Calculated properties

At the r²SCAN level, MoRhP (Pnma) shows a volume per atom of 14 Å^3/atom. At the r2SCAN linear response level, KFePdF6 (Pnma) shows a magnon band width W_mag (linear-response method) of 326 meV, a Curie-Weiss temperature from linear response of -440 K and a magnon velocity from linear response of 33.9 km/s. At the G₀W₀@r2SCAN level, KZn2PS (I4mm) shows a theoretical direct–fundamental quasiparticle gap difference (G₀W₀, electron–hole interaction neglected) of 0.07 eV. At the r²SCAN level, K4Ta3NbO12 (R-3m) shows a ΔE_f of -2.8 eV atom⁻¹. At the PBE level, Ni3Si (trinickel silicide) (Pm-3m) shows a volume per atom of 11 Å^3/atom. At the r²SCAN level, CaRh2Si2 (I4/mmm) shows a ΔE_f of -1.0 eV atom⁻¹. At the r²SCAN level, SnRuS (Pmn21) shows an incompressibility of 134 GPa. According to r²SCAN, NaCu4Se4 (P63/mmc) has a ΔE_f of -0.4 eV atom⁻¹. According to r²SCAN, NaLiCo2N2 (P-4m2) has a net spin moment of 0.0 μ_B/atom. According to r2SCAN+rVV10, BiCoS3 (Pnma) has a first-step O2 uptake by mass of 6.6 %. According to r²SCAN, BaCaMn4As4 (P4/mmm) has a volume per atom of 22 Å^3/atom. At the a learned potential, on a structure that the potential relaxed and DFT didn't level, MgRuGe2 (Cmcm) shows a volume of the MLFF-optimized structure without DFT optimization of 15.68 Å^3/atom, a MLIP formation energy (MLIP-relaxed structure, no DFT relaxation) of -0.303 eV atom⁻¹ and an energy relative to competing phases from a machine-learning potential, on a geometry optimized with the potential but not with DFT of 65 meV atom⁻¹.